hydroxylated monoclinic HfO₂(-111) surface (2.3 terminal OH/nm², 2.3 bridging OH/nm²), Si atom (in C3H9Si; bonded to 3 C, and to O of the surface) of reacted SiMe3Cl (split into C3H9Si (on O) and Cl (on Hf)), adsorption density 0.76 nm⁻² by HSE06 ΔSCF on r2SCAN+rVV10 geometries (remark: not checked against measurements; other products may be lower) => Si 2p3/2 binding energy shift relative to Si bonded to 3 C and one Cl in gas-phase SiMe3Cl -0.64 eV
breaking of the Si–C bond in Si(CH₂SiH₃)₂(OH)-CH₂SiH₃ (model cluster for SiC or SiCO) by aqueous HF, 1 M etchant, +3 explicit H2O, dissociative route by ωB97M-V/SMD//B3LYP-D4 (remark: this method missed its lab check; the change with temperature is unreliable) => Gibbs free energy barrier at 80 °C (largest rise from the reactants or any preceding minimum) 159.4 kJ/mol, decadic logarithm of the Eyring–Polanyi rate per bond in s⁻¹ at 80 °C with etchant at 1 mol dm⁻³ -10.7